Calculated properties

Calculations on a Ga atom (bonded to 4 O; 3.77 Å from the defect) at interstitial H (charge +1; as a hydroxyl; nearest metals Ga at 2.3 Å, Ga at 2.5 Å, In at 2.5 Å, Ga at 2.6 Å and Ga at 3.0 Å) in indium gallium oxide (amorphous, 1 In per 5 Ga) with r2SCAN (remark: not checked against measurements; a learned potential made the glass; without the cell's charged background, about 0.2 eV higher per unit of positive charge; with the core hole its sign may differ) yield an initial-state ΔBE(Ga 1s) vs. the Ga mean in the defect-free film of 0.11 eV and a change in the atom's initial-state Ga 1s binding energy on introducing the defect of -0.05 eV.
Calculations on a potassium atom occupying a silicon lattice site in rhodium monosilicide [Pnma] with PBEsol on r²SCAN geometries (remark: not checked against measurements) yield a solution energy of K relative to bulk K and bulk Si of 5.81 eV.
Calculations on a Cl atom (bonded to La of the surface; accepting 4 H bonds from O; one of 2 alike) of reacted SiH2Cl2 (split into SiH2 (on O) and 2 × Cl (on La)) on hydroxylated h-La2O3(0001) with 10.0 OH nm⁻² (θ = 0.83 nm⁻²) with PBEsol ΔSCF on r²SCAN+rVV10 geometries (remark: not checked against measurements; one of several forms of this termination; the surface is metastable, as it has a lower form; other products may be lower; a little less sure, as it converged slowly) yield an EB(Cl 2p3/2) − EB(Cl 2p3/2, Cl bonded to Si in SiH2Cl2 gas) of -4.53 eV.
With RPBE//rev-vdW-DF2, we obtain for the elementary step CHOH* → HCO* + H* at the Si/Ti-terminated (0001) surface of Ti5Si3 (remark: not checked against measurements; the program warned about an electronic state) a ΔEr (each adsorbed species calculated separately) of -2.03 eV.
With RPBE//r²SCAN+rVV10, we obtain for the etch step CHF3(g) → CHF2 (on 1 As) + F (on 1 In) (CHF3 breaking its C-F bond) on bare InAs(110) (1.57 nm² cell) (remark: not checked against measurements) a barrier height ΔE‡ above the adsorbed pre-reaction complex of 1.51 eV, a ΔE‡ measured from the separated reactants of 1.62 eV, a back-reaction barrier of 1.59 eV and an overall activation energy (maximum energy increase from any state to any subsequent state) of 1.62 eV.
With r2SCAN, we obtain for ZnS in the cubic F-43m structure with 3.12% of the Zn atoms replaced by Al (8.0×10²⁰ cm⁻³) (neutral dopants in a periodic supercell, undoped r2SCAN lattice parameters, without SOC) (remark: not checked against measurements; the Fermi level is uncertain; the sampled k-points may miss some valleys) a Fermi level position above the CBM of 1.004 eV.
With HISS, we obtain for an O vacancy with added S near the interface of amorphous SiO2 on amorphous InGaZnO4 (6.4 Å into the amorphous InGaZnO4 from interface 1) (remark: one site in one model; a metastable level in HSE06; the glass itself may hold the carrier; includes a wider rearrangement of the stack; an unsure charge correction; the same calculation in HSE06 missed its lab check) a defect level (+5/+4) above EV of a-InGaZnO4 of 0.81 eV.
Calculations on the gas-phase oxidative addition Pt(CH3)2(cod) + CH3CH2I → Pt(C2H5)(CH3)2(cod)I (cod: 1,5-cyclooctadiene) with PBE0-D3(BJ)//ωB97X-D3(BJ) (remark: the same calculation in ωB97M-V missed its lab check on transition metals' reaction enthalpies) yield an enthalpy of reaction at 298 K of -6.1 kJ/mol.